We ran DFT-r2SCAN on P on Si's site near the interface of HfO2/SiO2 on Si(001) (3.1 Å below the upper SiO2/Si(001) interface (interface 1), in the Si) (remark: one site in one model; shallow levels aren't counted) and found that its single stable charge state over the full range of EF in the Si gap is 1 e. We ran DFT-HSE06 on an O vacancy near an interface of the Al2O3/SiO2/Si(001) stack (interface 3, second contact of SiO2 with Al2O3, 2.2 Å into a-SiO2, Al/Si coordination 1/1) (remark: one site in one model; shallow levels aren't counted) and found that its single stable charge state over the full range of EF in the Si gap is 0.00 e.